Q: What does HSE06@PBE give for aluminium thiophosphate (I222, orthorhombic)?
A: The calculated direct gap E<sub>g</sub>,dir is 3.727 eV.

Q: What does GLLB-SC give for Sn3SiO8 (P2/m)?
A: The calculated direct gap E<sub>g</sub>,dir is 3.178 eV.

Task: estimate the DFT (r2SCAN) result for Hf<sub>2</sub>TiSiO<sub>8</sub> (I-4m2, tetragonal).
Answer: calculated direct gap E<sub>g</sub>,dir 4.262 eV

Q: What does hybrid DFT (HSE06) give for TaVO<sub>5</sub> (Pnma, orthorhombic) (-3.6% biaxial strain parallel to (001), zero out-of-plane strain)?
A: The calculated direct gap E<sub>g</sub>,dir is 3.519 eV.

Q: What does hybrid DFT (HSE06) give for zirconium(IV) silicate (P2, monoclinic) (using the TiSiO<sub>4</sub> cell parameters)?
A: The calculated direct gap E<sub>g</sub>,dir is 6.638 eV.

Task: estimate the hybrid DFT (HSE06) result for a two-dimensional crystal of WSeTe (uniaxial strain ε<sub>yy</sub> = +1%, y in-plane and ⊥ shortest lattice vector).
Answer: calculated direct gap E<sub>g</sub>,dir 1.918 eV

Q: What does PBE0@PBE give for Sr<sub>3</sub>CdF<sub>8</sub> (Pm-3m, cubic)?
A: The calculated direct gap E<sub>g</sub>,dir is 7.783 eV.

Q: What does PBEsol0 give for PbSrHf<sub>2</sub>O<sub>6</sub> (Fm-3m, cubic)?
A: The calculated direct gap E<sub>g</sub>,dir is 5.320 eV.

Task: estimate the LAK result for Zn<sub>2</sub>SnGeO<sub>6</sub> (C2/m, monoclinic) (-2% uniaxial deformation along [001]).
Answer: calculated direct gap E<sub>g</sub>,dir 2.507 eV

Q: What does HSEsol give for AuGaBr<sub>4</sub> (C2/m, monoclinic) (using the AuInBr<sub>4</sub> cell parameters)?
A: The calculated direct gap E<sub>g</sub>,dir is 1.458 eV.

Task: estimate the HSE06@PBE result for RbKCd<sub>2</sub>F<sub>6</sub> (Fm-3m, cubic) (using the RbKZn<sub>2</sub>F<sub>6</sub> cell parameters).
Answer: calculated direct gap E<sub>g</sub>,dir 5.095 eV

Task: estimate the hybrid DFT (HSE06) result for SnSi<sub>2</sub>O<sub>6</sub> (C2, monoclinic).
Answer: calculated direct gap E<sub>g</sub>,dir 5.455 eV

Task: estimate the HSE06@PBE result for In<sub>3</sub>GaSe<sub>4</sub> (P3m1, trigonal) ((10-10) in-plane biaxial strain of +2%).
Answer: calculated direct gap E<sub>g</sub>,dir 0.896 eV

Q: What does WC give for ScIn2GaO6 (R3)?
A: The calculated direct gap E<sub>g</sub>,dir is 2.296 eV.

Task: estimate the rSCAN result for Mo<sub>2</sub>SSe<sub>2</sub>Te (P3m1, trigonal) ((0001) in-plane biaxial strain of +1.5%).
Answer: calculated direct gap E<sub>g</sub>,dir 1.353 eV

Q: What does hybrid DFT (HSE06) give for Hf<sub>3</sub>TiO<sub>8</sub> (Amm2, orthorhombic)?
A: The calculated direct gap E<sub>g</sub>,dir is 4.485 eV.

Q: What does GW (G0W0 from PBE) give for lithium fluoride?
A: The calculated direct gap E<sub>g</sub>,dir is 13.29 eV.
As measured, LiF (Fm-3m) has a band gap of 13.7 eV (single crystal, direct).

Q: What does DFT (PBE) give for TiGe3O8 (Pmmm)?
A: The calculated direct gap E<sub>g</sub>,dir is 1.160 eV.

Q: What does HSE06@PBE give for rock-salt BaSe (Fm-3m) (at 1 GPa)?
A: The calculated direct gap E<sub>g</sub>,dir is 3.016 eV.
Experimentally, BaSe (NaCl type, Fm-3m) at ambient pressure has a smallest direct gap of 3.66 eV (single crystal, 2 K, direct gap at X point).

Q: What does HSEsol give for Ba<sub>3</sub>Ti<sub>2</sub>SnO<sub>9</sub> (Cm, monoclinic)?
A: The calculated direct gap E<sub>g</sub>,dir is 4.096 eV.

Task: estimate the HSE06@PBE result for Ge<sub>2</sub>SiN<sub>4</sub> (P2<sub>1</sub>/m, monoclinic) (-2% uniaxial deformation along [100]).
Answer: calculated direct gap E<sub>g</sub>,dir 4.369 eV

Task: estimate the HSE06@PBE result for NaO<sub>3</sub>Cl (P2<sub>1</sub>/m, monoclinic).
Answer: calculated direct gap E<sub>g</sub>,dir 6.866 eV

Task: estimate the DFT (r2SCAN) result for YLuO3 (P3m1).
Answer: calculated direct gap E<sub>g</sub>,dir 4.842 eV

Task: estimate the optB88-vdW result for a two-dimensional crystal of tungsten(IV) sulfide.
Answer: calculated direct gap E<sub>g</sub>,dir 1.828 eV

Task: estimate the DFT (r2SCAN) result for Ga2AlSb3 (I-4m2).
Answer: calculated direct gap E<sub>g</sub>,dir 0.839 eV

Q: What does PBEsol0 give for Sc<sub>2</sub>Cd<sub>3</sub>SnO<sub>8</sub> (Cm, monoclinic) (+3% uniaxial deformation along [001])?
A: The calculated direct gap E<sub>g</sub>,dir is 3.199 eV.

Task: estimate the HSE06@PBE result for BaZnSe<sub>2</sub> (P3m1, trigonal) (at 0.5 GPa).
Answer: calculated direct gap E<sub>g</sub>,dir 1.787 eV

Task: estimate the r2SCAN+D3(BJ)-ATM result for Sc<sub>7</sub>InN<sub>8</sub> (C2/m, monoclinic) ((010) in-plane biaxial strain of -0.5%).
Answer: calculated direct gap E<sub>g</sub>,dir 0.803 eV

Task: estimate the hybrid DFT (HSE06) result for ZrSiC<sub>2</sub> (P6<sub>3</sub>mc, hexagonal) (+3% biaxial strain parallel to (0001), zero out-of-plane strain).
Answer: calculated direct gap E<sub>g</sub>,dir 1.700 eV

Q: What does DFT-LDA give for GeSc2Se2Te2 (I-4m2)?
A: The calculated direct gap E<sub>g</sub>,dir is 0.427 eV.

Q: What does HSE06+D3(BJ) give for trigonal tellurium (P3<sub>1</sub>21, trigonal) ((10-10) in-plane biaxial strain of +1.5%)?
A: The calculated direct gap E<sub>g</sub>,dir is 0.561 eV.
As measured, unstrained Te (P3121) has a band gap of 0.34 eV (crystalline Te).

Task: estimate the HSE06@PBE result for Ba2ZnMoO6 (Fm-3m) (at 16 GPa).
Answer: calculated direct gap E<sub>g</sub>,dir 4.277 eV